{"formula": "Ca4RhIn", "sg": "C2/c, #15", "xc": "r²SCAN", "states at the Fermi level per eV per atom of its element (Ca 3d)": 0.27, "states at the Fermi level per eV per atom of its element (Rh 4d)": 0.17, "states at the Fermi level per eV per atom of its element (In 5s)": 0.024, "states at the Fermi level per eV per atom of its element (In 5p)": 0.50}
{"formula": "MgZr2Sn", "sg": "P4/mmm, #123", "xc": "r²SCAN", "volume [Å³ per atom]": 21.8}
{"formula": "FeSn2V3(PO4)6", "sg": "P1, #1", "xc": "HSE06", "calculated band gap [eV]": 2.11}
{"formula": "monoclinic Na2CO3", "xc": "r²SCAN", "mean Bader basin volume (Na) [Å³]": 8.2, "mean Bader basin volume (C) [Å³]": 3.3, "mean Bader basin volume (O) [Å³]": 15.9}
{"formula": "Cs2KUTe4", "sg": "P2/m", "xc": "HSE06", "calculated least direct gap [eV]": 1.04}
{"formula": "SrY2Se4", "sg": "Cmcm, #63", "xc": "r²SCAN+rVV10", "nearest neighbours (Y–Se) [Å]": 2.77, "nearest neighbours (Sr–Se) [Å]": 3.02}
{"formula": "C18H24Br4I2S8", "sg": "C2/m", "xc": "r²SCAN+rVV10", "distance to the next valence band [eV]": 0.34}
{"formula": "Mn2Fe3", "sg": "C2/c, #15", "xc": "r²SCAN", "mean Bader basin volume (Mn) [Å³]": 12.8, "mean Bader basin volume (Fe) [Å³]": 13.6}